With r2SCAN meta-GGA, we obtain for Mn at the coincidence interface of Ir(111) with N-terminated WC-type TaN(0001) (one solute atom per 1.02 nm², matched at 16:13 surface cells, rotated by 13.9°, TaN strained by 2.7% and 2.7%) (remark: not checked against measurements; an idealized interface, with no sites tried inside the TaN; the fracture surfaces are metastable) a surface segregation energy, substitutional solute in bulk Ir to the Ir fracture surface, negative if bound of -1.68 eV.
With r2SCAN meta-GGA, we obtain for Cu segregated to the coincidence interface between Ir(111) and TiN(001) (one impurity atom per 1.02 nm², near-coincidence match of 16:11 surface cells, in-plane rotation 4.3°, misfit accommodated by straining TiN 3.6% and 0.3%) (remark: not checked against measurements; an idealized interface, with no sites tried inside the TiN; may not be fully relaxed) a free-surface segregation energy, solute on the TiN fracture surface, referenced to a substitutional site in bulk iridium (negative if bound) of 1.70 eV.